Simulation summary

CCo3Zn3 in Fd-3m, No. 227
functional: DFT-PBEsol
shear modulus G: 75 GPa
Young's modulus E: 200 GPa

BiLaS5Sn in Pmc21, No. 26
functional: r2SCAN+rVV10
density: 5.86 g/cm³
formation energy with respect to competing phases: 50 meV per atom
crystal binding energy relative to isolated atoms: 4.31 eV atom⁻¹